Computed values

Formula	Case	Theory	Remark	Lowest eigenvalue of the in-plane strain tensor of the electrode matched to the film (tension positive) [%]	Maximum in-plane principal strain applied to the electrode to match the film (positive for tension) [%]
short-circuited Hf(0001)/wurtzite Ga$_{0.67}$Sc$_{0.33}$N(0001)/Hf(0001) capacitor	8 cation layers thick, ordered alloy with zigzag minority-cation chains, hcp Hf strained to match the film, single domain	r2SCAN+rVV10	not checked against measurements	3.8	3.8
zero-bias junction of w-Ga$_{0.67}$Sc$_{0.33}$N(0001) with Al-terminated RuAl(001) on both sides	thickness 8 cation layers, zigzag-chain ordering of the minority cation, RuAl in the CsCl structure strained to the film's in-plane lattice, single domain, abrupt interfaces	r2SCAN+rVV10	not checked against measurements	-4.0	-0.2
shorted metal-ferroelectric-metal structure of Pca2_1 HfO$_{2}$(111) with Co(0001) as top and bottom electrodes	6-cation-layer monodomain film, sharp interfaces, hcp Co electrodes strained to the film lattice, P referenced to cubic fluorite	r2SCAN+rVV10	not checked against measurements	-4.0	-1.4